DFT results

compound & space group & system & functional & result \\
\hline
TiPtGe & P$\bar{4}$3m & - & r²SCAN & volume per atom 18.3 A^3/atom \\
FeRh$_{2}$Ga$_{3}$ & P4/mmm & lattice fixed to that of FeRh$_{2}$Al$_{3}$ & GGA-PBEsol & DOS within ~0.2 eV of E$_{F}$ 0.424 states/eV per atom; VRH shear modulus G 103.0 GPa; polycrystalline Young's modulus (Hill) 268.8 GPa; elastic constant C$_{11}$ 351.5 GPa; elastic constant C$_{12}$ 167.1 GPa; elastic constant C$_{13}$ 170.1 GPa \\
Pb2CaB2Se6 & C2/m & - & r²SCAN & E$_{f}$ -0.64 eV atom⁻¹ \\
Fe$_{5}$Al$_{3}$ & Cmmm & - & GGA-PBEsol & total magnetic moment per atom 0.42 μB/atom \\